## F-43m ZnTe(110) on Cmcm InI(010)
r2SCAN+rVV10 with HSE06 band edges results
valence offset (film less substrate): -0.366 eV
conduction offset (film less substrate): 0.252 eV

## P63/mmc BN(0001) on P-4m2 HgCdTe2(001) [zincblende (100)]
r2SCAN+rVV10 with HSE06 band edges results
valence offset (film less substrate): -2.10 eV
conduction offset (film less substrate): 2.98 eV

## T2-Ta$_5$SiB$_2$(310) surface
DFT (r2SCAN) results
surface energy: 3.3 J/m2

## HoN(100) (Fm$\bar{3}$m)/MnF$_2$(110) (P4$_2$/mnm) heterojunction
r2SCAN+rVV10 with HSE06 band edges results
remark: 4f levels left out
valence offset (film less substrate): 3.92 eV
conduction offset (film less substrate): -0.0697 eV

## La3Pt on amorphous ZrO2
DFT (r2SCAN) results
remark: a learned potential made the glass
work function of the parted electrode: 2.71 eV

## SnF$_4$(001) (I4/mmm)/GaO$_2$H(100) (Pnma) heterojunction
r2SCAN+rVV10 with HSE06 band edges results
valence offset (film less substrate): -3.28 eV
conduction offset (film less substrate): -3.26 eV

## ZrIr$_3$(110) (Pm$\bar{3}$m)/Cd(10$\bar{1}$0) (P6$_3$/mmc) interface
r2SCAN+rVV10 results
work of separation: 3.32 J/m²
shortest distance across: 2.69 Å
contact potential: 0.709 eV

## SnTe(100) (Fm$\bar{3}$m)/Ge(100) (Fd$\bar{3}$m) interface
r2SCAN+rVV10 results
work of separation: 0.916 J/m²
shortest distance across: 2.67 Å
interface dipole: -0.276 eV

## P63/mmc Mg(10-11) on Cmcm YGe3(021), fit 2
r2SCAN+rVV10 results
work of separation: 1.53 J/m²
shortest distance across: 2.58 Å
contact potential: -0.679 eV

## Sn(101) (I4$_1$/amd) contact on BeS(111)B (F$\bar{4}$3m), coincidence cell 2
r2SCAN+rVV10 with HSE06 band edges results
remark: this method failed a lab check: a barrier's change between two metals on one substrate
electron barrier: 1.95 eV
hole barrier: 2.13 eV

## amorphous HfO$_2$ covered by CuTi
r2SCAN with HSE06 band edges results
remark: a learned potential made the glass; doubtful
hole barrier: 4.17 eV

## RbF(100) (Fm$\bar{3}$m)/RbYS$_2$(10$\bar{1}$1) (R$\bar{3}$m) heterojunction
r2SCAN+rVV10 with HSE06 band edges results
valence offset (film less substrate): -2.28 eV
conduction offset (film less substrate): 2.24 eV

## F-43m CdSe(110) on I4/mmm Bi2O2Se(103)
r2SCAN+rVV10 results
work of separation: 0.636 J/m²
shortest distance across: 2.22 Å
interface dipole: 0.696 eV

## Fm-3m Ag(111) on C2/c CaGa4O7(110)
r2SCAN+rVV10 results
shortest distance across: 2.35 Å
interface dipole: -0.0811 eV

## amorphous Al$_2$O$_3$ covered by CaW
DFT (r2SCAN) results
remark: a learned potential made the glass
work function of the parted electrode: 2.81 eV
unrelaxed work of separation: 2.63 J/m²

## NaBr(100) (Fm$\bar{3}$m)/LiH(100) (Fm$\bar{3}$m) heterojunction
r2SCAN+rVV10 with HSE06 band edges results
valence offset (film less substrate): -1.41 eV
conduction offset (film less substrate): -0.0350 eV

## NbRu(111) (P4/mmm) contact on InF$_3$(01$\bar{1}$2) (R$\bar{3}$c), coincidence cell 2
r2SCAN+rVV10 with HSE06 band edges results
remark: this method failed a lab check: a barrier's change between two metals on one substrate
electron barrier: 0.273 eV
hole barrier: 6.16 eV

## CsBr(110) (Pm$\bar{3}$m)/CdSe(110) (F$\bar{4}$3m) heterojunction
r2SCAN+rVV10 with HSE06 band edges results
valence offset (film less substrate): -2.03 eV
conduction offset (film less substrate): 2.14 eV

## P6422 TaSi2(0001) on R-3c GaF3(0001)
r2SCAN+rVV10 results
shortest distance across: 1.66 Å
interface dipole: -3.17 eV

## Im-3m Fe(110) on Pna21 ZnSiN2(010)
r2SCAN+rVV10 results
remark: this method failed a lab check: work of separation
work of separation: 2.80 J/m²

## MgO(100) (Fm$\bar{3}$m)/LaYO$_3$(100) (Pnma) interface
r2SCAN+rVV10 results
work of separation: 0.863 J/m²
shortest distance across: 2.07 Å
interface dipole: -0.0375 eV

## wurtzite CdS [P6$_3$mc]
r2SCAN+rVV10 results
calculated band gap: 1.6 eV
experiment: band gap 2.42 eV (wurtzite, at Γ)

## P3121 BeF2(10-10) on P63mc GaN(10-10)
r2SCAN+rVV10 with HSE06 band edges results
valence offset (film less substrate): -4.50 eV
conduction offset (film less substrate): 3.37 eV

## V5CuB6 [Pmmn]
DFT (r2SCAN) results
bulk modulus: 268 GPa